Calculated properties

## Li4TaO5 (space group I4/m)
r2SCAN meta-GGA results
per-atom electron population of the occupied Ta(5d) states: 2.4
occupied Ta 5d band center relative to the Fermi level: -3.61 eV
per-atom electron population of the occupied O(2p) states: 5.0
occupied O 2p band center relative to the Fermi level: -2.04 eV

## Sc<sub>6</sub>CuGa<sub>5</sub> (space group #65)
r2SCAN meta-GGA results
per-atom electron population of the occupied Sc(3d) states: 1.9
occupied Sc 3d band center relative to the Fermi level: -1.90 eV
per-atom electron population of the occupied Cu(3d) states: 9.7
occupied Cu 3d band center relative to the Fermi level: -3.12 eV
per-atom electron population of the occupied Ga(4s) states: 1.2
occupied Ga 4s band center relative to the Fermi level: -6.69 eV

## Ta<sub>3</sub>SBr<sub>6</sub>Cl (space group #156)
r2SCAN+rVV10 results
per-atom electron population of the occupied Ta(5d) states: 3.8
DOS-weighted average of E − E<sub>VBM</sub> over occupied Ta 5d states: -2.77 eV
per-atom electron population of the occupied S(3p) states: 4.3
DOS-weighted average of E − E<sub>VBM</sub> over occupied S 3p states: -3.50 eV
per-atom electron population of the occupied Br(4p) states: 5.2
DOS-weighted average of E − E<sub>VBM</sub> over occupied Br 4p states: -3.92 eV

## SrV<sub>10</sub>O<sub>15</sub> (space group #64)
r2SCAN+U results
per-atom electron population of the occupied V(3d) states: 3.2
DOS-weighted average of E − E<sub>VBM</sub> over occupied V 3d states: -2.52 eV
per-atom electron population of the occupied O(2p) states: 5.1
DOS-weighted average of E − E<sub>VBM</sub> over occupied O 2p states: -4.96 eV

## CaIr<sub>2</sub>Al<sub>9</sub> (space group #141)
r2SCAN meta-GGA results
per-atom electron population of the occupied Ir(5d) states: 8.2
occupied Ir 5d band center relative to the Fermi level: -3.81 eV
per-atom electron population of the occupied Al(3p) states: 2.3
occupied Al 3p band center relative to the Fermi level: -4.37 eV

## RbPaPo3 (space group P63/mmc)
r2SCAN+rVV10 results
per-atom electron population of the occupied Po(6p) states: 4.3
occupied Po 6p band center relative to the Fermi level: -2.22 eV

## Lu<sub>2</sub>Nb<sub>2</sub>O<sub>7</sub> (space group #227)
r2SCAN meta-GGA results
per-atom electron population of the occupied Lu(5d) states: 1.1
occupied Lu 5d band center relative to the Fermi level: -6.29 eV
per-atom electron population of the occupied Lu(4f) states: 14
occupied Lu 4f band center relative to the Fermi level: -5.24 eV
per-atom electron population of the occupied Nb(4d) states: 2.7
occupied Nb 4d band center relative to the Fermi level: -5.61 eV

## Zr<sub>5</sub>Ge<sub>3</sub>N (space group #193)
r2SCAN meta-GGA results
per-atom electron population of the occupied Zr(4d) states: 3.0
occupied Zr 4d band center relative to the Fermi level: -2.30 eV
per-atom electron population of the occupied Ge(4s) states: 1.3
occupied Ge 4s band center relative to the Fermi level: -8.95 eV
per-atom electron population of the occupied Ge(4p) states: 3.0
occupied Ge 4p band center relative to the Fermi level: -2.80 eV

## ordered Hg<sub>0.5</sub>Cd<sub>0.5</sub>InI<sub>2</sub> (space group #12)
r2SCAN+rVV10 results
per-atom electron population of the occupied Hg(5d) states: 10
DOS-weighted average of E − E<sub>VBM</sub> over occupied Hg 5d states: -6.35 eV
per-atom electron population of the occupied Cd(4d) states: 10
DOS-weighted average of E − E<sub>VBM</sub> over occupied Cd 4d states: -9.08 eV
per-atom electron population of the occupied In(5s) states: 1.9
DOS-weighted average of E − E<sub>VBM</sub> over occupied In 5s states: -3.56 eV

## CuCoMnO<sub>4</sub> (space group #91)
r2SCAN+U results
per-atom electron population of the occupied Cu(3d) states: 9.6
DOS-weighted average of E − E<sub>VBM</sub> over occupied Cu 3d states: -1.44 eV
per-atom electron population of the occupied Co(3d) states: 7.2
DOS-weighted average of E − E<sub>VBM</sub> over occupied Co 3d states: -3.07 eV
per-atom electron population of the occupied Mn(3d) states: 4.8
DOS-weighted average of E − E<sub>VBM</sub> over occupied Mn 3d states: -5.10 eV

## Rb<sub>3</sub>Ac<sub>3</sub>ThSe<sub>8</sub> (space group #166)
r2SCAN+rVV10 results
per-atom electron population of the occupied Th(5f) states: 0.6
DOS-weighted average of E − E<sub>VBM</sub> over occupied Th 5f states: -0.42 eV
per-atom electron population of the occupied Se(4p) states: 4.8
DOS-weighted average of E − E<sub>VBM</sub> over occupied Se 4p states: -0.91 eV

## Ba<sub>3</sub>Pd<sub>4</sub>Bi<sub>4</sub> (space group #47)
r2SCAN+rVV10 results
per-atom electron population of the occupied Bi(6p) states: 3.9
occupied Bi 6p band center relative to the Fermi level: -2.54 eV